Simulation summary

Q: What does MACE-MPA-0 (machine-learned potential) give for HfZrTi2Si4 (Pm)?
A: The bulk modulus is 155 GPa.